Calculations on Tl2PaTaO6 in Fm-3m with r2SCAN meta-GGA yield an energy above hull of 29 meV/atom, a cohesive energy of 6.24 eV/atom, a density of 10.21 g/cm³ and a formation energy with spin-orbit coupling of -2.658 eV/atom.
Calculations on cubic O3RuSr in Pm-3m, No. 221 with r2SCAN meta-GGA yield a colour CIELAB (L*) of 40, a colour CIELAB (a*) of -3, a colour CIELAB (b*) of -21 and a colour CIELAB (C*) of 22.
Calculations on BaFeMn2O9Si2 in C2, No. 5 with r2SCAN+U yield a mean Bader basin volume (Ba) of 23.2 Å³, a mean Bader basin volume (Mn) of 9.7 Å³, a mean Bader basin volume (Fe) of 8.8 Å³, a mean Bader basin volume (Si) of 2.8 Å³ and a mean Bader basin volume (O) of 14.7 Å³.
Calculations on CrGe2S14Y6 in P1, No. 1 with r2SCAN meta-GGA yield an electron density of states mass of 7.4 m_e, an effective density of conduction states at 300 K of 5e+20 per cm³, a distance to the next conduction band of its spin of 0.01 eV, a hole mass of 20 m_e, a hole density of states mass of 7.0 m_e and an effective density of valence states at 300 K of 4.6e+20 per cm³.
With HSE06 hybrid DFT, we obtain for Cl6NaRuTl2 in Fm-3m, No. 225 a sizes of the largest moments within atomic spheres (Ru) of 0.75 μB.
With r2SCAN+U, we obtain for CsF5MnRb in Pmmm, No. 47 an electron density of states mass of 19 m_e, an effective density of conduction states at 300 K of 2.1e+21 per cm³, a distance to the next conduction band of its spin of 1.91 eV, a hole mass of 3.0 m_e, a hole density of states mass of 12 m_e and an effective density of valence states at 300 K of 1.1e+21 per cm³.
With r2SCAN meta-GGA, we obtain for Fe5RhIr2 in I4/mmm an interband ε2 (3 eV) of 20 and an interband ε2 (5 eV) of 8.1.
Calculations on Cu2Mg3Y in P6_3/mmc, No. 194 with r2SCAN meta-GGA yield a colour CIELAB (L*) of 80, a colour CIELAB (a*) of 10, a colour CIELAB (b*) of -7 and a colour CIELAB (C*) of 12.
With r2SCAN+U, we obtain for Ba2IrMnO6 in Fm-3m, No. 225 an energy of formation of -2.2 eV/atom.
With r2SCAN+rVV10, we obtain for C6H5F in P4_32_12, No. 96 a field gradient Vzz (F) of 27.1 ×10²¹ V/m² and a field gradient's asymmetry (F) of 0.18.
With r2SCAN meta-GGA, we obtain for AlLa2Mg3 in R-3m, No. 166 an absorption of a small sphere in water (400 to 700 nm) of 19 μm²/μm³ and an absorption of a small sphere in water (700 to 1350 nm) of 4.2 μm²/μm³.
With r2SCAN meta-GGA, we obtain for YAu2Al in P63/mmc a reflectance (450 nm) of 44 %, a reflectance (550 nm) of 45 %, a reflectance (633 nm) of 46 % and a reflectance (650 nm) of 46 %.